Task: estimate the HSE06 result for A-type Y₂O₃.
Answer: calculated electronic band gap 5.75 eV
When Y2O3 (Ia-3) is measured, the band gap is 5.5 eV.

Task: estimate the mBEEF result for the (100) surface plane of W-Ni compound WNi₃ (space group I4/mmm) (7.1 Å slab) (remark: doubtful: it includes the strain energy of another functional's geometry).
Answer: surface formation energy 2.78 J/m2

Task: estimate the rVV10 result for a 2D sheet of Na₂TcI₆ (sodium technetium iodide) (space group R3̄) (2-layer-thick film).
Answer: E_vac − EF 5.93 eV

Task: estimate the HISS result for zinc at the aluminum position (Zn_Al) (site 1 of 2) in Mn-Al compound MnAl₃ (space group I4/mmm) (1 of 27 replaced).
Answer: density of electronic states g(E) within roughly 0.4 eV on either side of the Fermi level 0.335 states/eV per atom, spin polarisation of the electronic states near the Fermi level -5.26 %, total magnetic moment per cell 27.84 Bohr magnetons and largest single-site spin moment (m_max) 3.749 Bohr magnetons